Computed values

Q: What does r2SCAN give for EuPdGa2 [Cmcm]?
A: The largest atom-resolved magnetic moment is 6.77 Bohr magnetons, the saturation magnetization is 1.03 T, the absolute spin polarisation at the Fermi level is 42 % and the magnetic energy difference ΔE = E_other − E_FM (lowest-energy other order) is 8 meV per magnetic atom.

Task: estimate the r2SCAN+U result for Na2Co5I12 [P2/m] (remark: the magnetic order is undecided).
Answer: largest atom-resolved magnetic moment 2.65 Bohr magnetons, saturation magnetization 0.00 T and magnetic energy difference ΔE = E_other − E_FM (lowest-energy other order) -1 meV per magnetic atom

Task: estimate the r2SCAN+rVV10 result for Mn2ON [Cm, no. 8].
Answer: largest atom-resolved magnetic moment 3.66 Bohr magnetons, saturation magnetization 0.00 T, absolute spin polarisation at the Fermi level 0.0 % and magnetic energy difference ΔE = E_other − E_FM (lowest-energy other order) -177.7 meV per magnetic atom

Q: What does r2SCAN give for Sr3MnS5 [P63/m]?
A: The largest atom-resolved magnetic moment is 4.33 Bohr magnetons, the saturation magnetization is 0.00 T and the magnetic energy difference ΔE = E_other − E_FM (lowest-energy other order) is -82 meV per magnetic atom.

Task: estimate the r2SCAN+rVV10 result for NaMnCd3P3 [R3m].
Answer: largest atom-resolved magnetic moment 4.00 Bohr magnetons, saturation magnetization 0.00 T and magnetic energy difference ΔE = E_other − E_FM (lowest-energy other order) -338.1 meV per magnetic atom

Q: What does r2SCAN+U give for TlCrCl3 [C2221, no. 20]?
A: The largest atom-resolved magnetic moment is 3.48 Bohr magnetons, the saturation magnetization is 0.00 T and the magnetic energy difference ΔE = E_other − E_FM (lowest-energy other order) is -6 meV per magnetic atom.

Task: estimate the r2SCAN+U result for LiCrF4 [P21/c, no. 14].
Answer: largest atom-resolved magnetic moment 2.37 Bohr magnetons, saturation magnetization 0.00 T and magnetic energy difference ΔE = E_other − E_FM (lowest-energy other order) -2 meV per magnetic atom

Q: What does r2SCAN+U give for ordered inverse spinel manganese orthotitanate?
A: The largest atom-resolved magnetic moment is 4.19 Bohr magnetons, the saturation magnetization is 0.00 T and the magnetic energy difference ΔE = E_other − E_FM (lowest-energy other order) is -42 meV per magnetic atom.
Experimentally, it has an ordered moment of 4.8 μB (α, for Mn, Mn II and Mn III sites, neutron diffraction). Experimentally, Mn2TiO4 (inverse spinel, Fd-3m) has a saturation moment per atom of 0.071 μB (0 K).

Task: estimate the r2SCAN+U+rVV10 result for MnReBr6 [Imm2, no. 44].
Answer: largest atom-resolved magnetic moment 4.45 Bohr magnetons, saturation magnetization 0.00 T and magnetic energy difference ΔE = E_other − E_FM (lowest-energy other order) -32 meV per magnetic atom

Task: estimate the r2SCANh result for CuCr2Se3Cl [P41].
Answer: largest atom-resolved magnetic moment 3.01 Bohr magnetons and saturation magnetization 0.49 T
Experimentally, CuCr2Se3Cl (spinel, Fd-3m) has a saturation moment per atom of 0.629 μB.

Task: estimate the r2SCAN+U result for Sr2FeO2(CO3) [Amm2, no. 38].
Answer: largest atom-resolved magnetic moment 3.31 Bohr magnetons, saturation magnetization 0.00 T and magnetic energy difference ΔE = E_other − E_FM (lowest-energy other order) -110 meV per magnetic atom

Q: What does r2SCAN give for Gd3Rh2IrSn3 [P-62m, no. 189]?
A: The largest atom-resolved magnetic moment is 7.11 Bohr magnetons, the saturation magnetization is 1.33 T, the absolute spin polarisation at the Fermi level is 15 % and the magnetic energy difference ΔE = E_other − E_FM (lowest-energy other order) is 10 meV per magnetic atom.